At the r²SCAN level, Ag5OF5 (C2/m, monoclinic) shows a states at the Fermi level per eV per atom of its element (Ag 4d) of 0.36, a states at the Fermi level per eV per atom of its element (O 2p) of 0.79 and a states at the Fermi level per eV per atom of its element (F 2p) of 0.10.
At the r²SCAN+rVV10 level, CsRb3Ag2As2 (Pm, monoclinic) shows a calculated band gap of 1.30 eV.
At the r²SCAN level, HfZrO4 (P-1, triclinic) shows an elastic constant (C45) of -1.4 GPa, an elastic constant (C46) of 10.3 GPa and an elastic constant (C56) of 1.4 GPa.
According to r²SCAN+rVV10, Tl4RhSbCl12 (P4/mmm) has an energy above hull of 0.0 meV/atom, a cohesive energy of 3.01 eV/atom, a density of 5.24 g/cm³ and a formation energy with spin-orbit coupling of -1.088 eV/atom.
According to r²SCAN, Ba3SrRh2O9 (P-3m1, trigonal) has a magnetisation of 0.21 T and a spin polarisation at Fermi level of -100 %.
According to r²SCAN, CaGaAl (C2/m, monoclinic) has an interband ε2 (3 eV) of 19 and an interband ε2 (5 eV) of 4.3.
According to r²SCAN, YPd4Si (Cmmm, orthorhombic) has a plasma frequency of 4.66 eV, a rms Fermi velocity of 5.64 ×10⁵ m/s, a resistivity times mean free path of 13.9 ×10⁻¹⁶ Ω m², a lowest plasma frequency of 3.76 eV, a highest plasma frequency of 5.39 eV and a resistivity times mean free path along best axis of 10.6 ×10⁻¹⁶ Ω m².
At the r²SCAN+rVV10 level, H (Pa-3, cubic) shows a field gradient Vzz (H) of 3.26 ×10²¹ V/m², a field gradient's asymmetry (H) of 0.00, a quadrupole coupling size (H) of 0.225 MHz and a highest NQR line (H) of 0.169 MHz.
At the r²SCAN level, Sc2PO (R-3m, rhombohedral) shows a plasma frequency of 4.74 eV, a rms Fermi velocity of 6.04 ×10⁵ m/s, a resistivity times mean free path of 13.7 ×10⁻¹⁶ Ω m², a lowest plasma frequency of 4.39 eV, a highest plasma frequency of 5.38 eV and a resistivity times mean free path along best axis of 11.4 ×10⁻¹⁶ Ω m².
According to r²SCAN+rVV10 shifted to the HSE06 gap, Cs2TiBr4F2 (C2/m, monoclinic) has a refractive index at 589 nm (at 51° from c) of 1.76, a refractive index at 589 nm (at 38° from a) of 2.05 and a refractive index at 589 nm (along b) of 2.08.
According to r²SCAN, Nb4Ni2In5 (P2/m, monoclinic) has a mean interband ε2 from 800 to 2500 nm of 38.
According to r²SCAN+rVV10, CsEuSiS4 (P212121, orthorhombic) has an elastic constant (C44) of 11.1 GPa, an elastic constant (C55) of 7.3 GPa and an elastic constant (C66) of 14.7 GPa.